DFT results

compound  symmetry  system  functional  result
C54 titanium digermanide  Fddd  (100)-oriented surface, 6.2 Å film  r2SCAN  electron work function 4.12 eV
1T-Sc<sub>2</sub>CCl<sub>2</sub>  -  two-dimensional (2D) nanosheet, 3 layers  r²SCAN+rVV10  energy of cleavage 0.25 J m-2